First-principles data

Compound; Space group; System; Method; Remark; Result
SrCaZr2O6 (strontium calcium zirconium oxide); P4/mmm, no. 123; -; MACE-MPA-0 (machine-learned potential); -; volume 14.6 Å³ per atom
intermetallic MgTaCu4; F-43m, no. 216; -; sX-LDA; -; theoretical band gap 0.00 eV
Nb2WHfO8 (niobium tungsten hafnium oxide); Cmmm, no. 65; constrained to the Nb2WTiO8 lattice; DFT (r2SCAN); -; density of states within about 0.4 eV of the Fermi level 0.426 states/eV per atom
intermetallic TiMo2Pt2Al4; C222, no. 21; under 4 GPa; DFT (r2SCAN); -; density of states within about 0.2 eV of the Fermi level 0.797 states/eV per atom
kesterite-type Cu2ZnGeTe4; -; -; hybrid DFT (HSE06); -; theoretical band gap 0.56 eV
Fe2Co3Ge (iron cobalt germanide); C2/m, no. 12; -; DFT (PBEsol); -; volume 11.1 Å³ per atom
Au7Si2; P-3m1; -; BEEF-vdW; -; energy of formation 0.16 eV per atom
pyrochlore Lu2Zr2O7; -; -; DFT (PBEsol); -; volume 12.6 Å³ per atom
TiMoCo6; P-6m2; -3% biaxial strain in the (0001) plane; rVV10; -; density of states within about 0.2 eV of the Fermi level 0.835 states/eV per atom
CaMoN2; Pmmn; -; DFT (PBEsol); -; volume 12.4 Å³ per atom
Cd3Hg3TeS3Se2; Cm, no. 8; -; revM06; -; theoretical band gap 1.80 eV
Al3Te2 (aluminum telluride); R-3m, no. 166; -; MACE-MPA-0 (machine-learned potential); -; bulk modulus 42 GPa
MnC4N6; P42/mnm, no. 136; -; DFT (PBEsol); "not the ground state; without LO-TO splitting"; top optical phonon 2308 cm⁻¹
WOBr3; C2/m, no. 12; -; MS-PBEl; -; theoretical band gap 0.00 eV
intermetallic VRe; Imma, no. 74; constrained to the VCr lattice; BLYP; -; "density of states within about 0.2 eV of the Fermi level 0.524 states/eV per atom; mean Fermi velocity 6.569 10⁵ m/s"
Pb3HgTe4; P4/mmm; at 8 GPa; vdW-DF-cx; doubtful: the average over energy may be far from the value at the Fermi level itself, and can even change the other way; density of states within about 0.2 eV of the Fermi level 0.244 states/eV per atom
intermetallic TiRu2Pt; P4/mmm, no. 123; -; vdW-DF-C09; -; "density of states within about 0.2 eV of the Fermi level 1.018 states/eV per atom; mean Fermi velocity 4.119 10⁵ m/s"
Ba4SbTe2Cl; I4/mmm, no. 139; -; vdW-DF-cx; -; energy of formation -1.89 eV per atom
intermetallic Ta3Os; Pm-3n, no. 223; ε_[110] = +1.5%, uniaxial; DFT (PBEsol); -; "density of states within about 0.2 eV of the Fermi level 0.582 states/eV per atom; energy relative to the unstrained cell 3.030 meV/atom; uniaxial stress, positive in tension 3.876 GPa"
YIr2GeP; I4mm, no. 107; -; DFT (r2SCAN); -; energy of formation -0.93 eV per atom
In4Al3As4P3; R3m, no. 160; -; PET-OMAD-S (machine-learned potential); without LO-TO splitting; top optical phonon 422 cm⁻¹
Ta5NbMo6; Immm; -4.5% biaxial strain in the (100) plane; MVS; -; theoretical band gap 0.00 eV
intermetallic Sc4TiCd5; P4/mmm, no. 123; -; DFT (r2SCAN); -; "density of states within about 0.2 eV of the Fermi level 0.779 states/eV per atom; spin polarisation near the Fermi level 3.24 %; shear modulus (Hill average) 36.10 GPa; Young's modulus (Hill average) 93.55 GPa; elastic constant C11 93.31 GPa; elastic constant C12 70.45 GPa"
intermetallic Co3Al4; I4/mmm, no. 139; -; SevenNet-l3i5 (machine-learned potential); -; volume 12.5 Å³ per atom